Calculated properties

Q: What does r2SCAN, intrinsic part, bands filled at 300 K give for tetragonal Nb6Bi2O [P-4m2]?
A: The spin Hall conductivity (r2SCAN) is -261 ħ/e S/cm and the SHC for spin along the spin-current direction (r2SCAN) is 217 ħ/e S/cm.

Task: estimate the Boltzmann equation in r2SCAN, with La's mass set to 45 result for orthorhombic LaCrO3 (temperature: 300, mass of: La, mass: 45.0).
Answer: average phonon linewidth-to-frequency ratio at 300 K from the r2SCAN Boltzmann transport equation with the mass of one element modified 1.60 %, coherence fraction κ_C/(κ_P + κ_C) at 300 K from r2SCAN BTE calculations with one element's mass modified 7.00 %, r2SCAN BTE 4ph share of heat-carrying phonon scattering at T = 300 K with mass substitution on one element 8.0 % and phonon mean free path at 50% cumulative lattice thermal conductivity at 300 K (BTE, r2SCAN, one element's mass changed) 26.4 nm

Task: estimate the DFT (r2SCAN) result for triclinic Ag2BeSiO4 [P1].
Answer: density ρ 5.88 g/cm³, formation energy with respect to competing phases 14 meV per atom and atomisation energy per atom 5.11 eV per atom

Task: estimate the Boltzmann transport at a constant relaxation time (r2SCAN's bands fitted to HSE06's, with spin-orbit coupling) result for tetragonal Zn2AuInTe4 [I-42m] (temperature: 600, bands: hse06, doping: 19).
Answer: thermoelectric power from the band structure alone for 10¹⁹ holes/cm³ at 600 K 338 μV/K, hole inertial (conductivity) effective mass at 600 K for p = 10¹⁹ cm⁻³ 0.51 m_e, complexity factor at 600 K under 10¹⁹ cm⁻³ hole doping 1.6, peak thermoelectric power factor (PF) for holes at 600 K with a constant relaxation time of 10 fs 15.6 μW/(cm K²), best-axis power factor S²σ at optimal hole doping at 600 K for a relaxation time of 10 fs 15.9 μW/(cm K²) and ratio of the maximum p-type power factor along the best axis to the worst-axis power factor at the same carrier concentration and 600 K 1.1

Task: estimate the DFT (r2SCAN) result for monoclinic MgCdZn2P4 [P2_1].
Answer: magnetization M 0.00 μB/atom

Q: What does DFT (r2SCAN) give for hexagonal RhBO3 [P6_322]?
A: The bulk modulus is 227 GPa.

Task: estimate the DFT (r2SCAN) result for the (102) surface of Cu2S [P43212].
Answer: ionization potential (IP) 4.58 eV

Q: What does DFT-PBEsol give for orthorhombic TcBe [Pmma]?
A: The shear modulus of elasticity is 83 GPa and the Young's modulus is 219 GPa.

Q: What does DFT (r2SCAN) give for cubic SrNd3Te4 [Pm-3m] (remark: 4f moments left out)?
A: The magnetization M is 0.00 μB/atom.

Task: estimate the Meep, on r2SCAN with the gap of HSE06 result for Tl3PO4 [P63] (gap: HSE06, wavelength: 193, period: 100, width: 30, height: 150).
Answer: wire grid polarizer contrast ratio at 193 nm 25.7 dB and WGP transmittance at 193 nm 28 %

Q: What does DFT (r2SCAN) give for monoclinic HgBe4I10 [C2/m]?
A: The magnetization M is 0.00 μB/atom.

Q: What does r2SCAN+rVV10 give for MgZnGe2As4 [Pc]?
A: The formation energy per atom is -0.26 eV per atom.

Task: estimate the r2SCAN+rVV10 result for MgHgSi2As4 [I-4].
Answer: formation energy per atom -0.23 eV per atom

Q: What does Boltzmann equation in r2SCAN+U give for orthorhombic MnAl2O4 [Pnma]?
A: The wave-like tunneling fraction of the lattice thermal conductivity at 300 K from the Boltzmann transport equation with r2SCAN+U is 6.42 % and the mean relative phonon linewidth at 300 K (BTE, r2SCAN+U) is 1.55 %.

Q: What does r2SCAN+U, Reuss's bound at 300 K give for hexagonal LaTiAsO6 [P6_322]?
A: The B_Reuss at 300 K at the r2SCAN+U level is 149.5 GPa.

Task: estimate the DFT (r2SCAN) result for tetragonal MgZn4Be3Te8 [P-4].
Answer: density ρ 5.16 g/cm³, formation energy with respect to competing phases 25 meV per atom and atomisation energy per atom 2.89 eV per atom